[PBEsol] NaLiH2 (P4/mmm): direction-averaged hole mass m_h (harmonic mean) = 0.673 m_e, Voigt–Reuss–Hill shear modulus = 27.73 GPa, E_Hill = 63.58 GPa, elastic stiffness constant C11 = 67.30 GPa, elastic stiffness constant C12 = 9.16 GPa
[PBE] SbNbC2, sheet, +1.2% uniaxial strain in its plane, at right angles to a shortest lattice vector: direction-averaged hole mass m_h (harmonic mean) = 0.666 m_e
[r2SCAN] antifluorite lithium telluride, P = 1 GPa: direction-averaged hole mass m_h (harmonic mean) = 0.486 m_e
[PBEsol] PbCdTe2 (Pmn21) (remark: doubtful): direction-averaged hole mass m_h (harmonic mean) = 0.353 m_e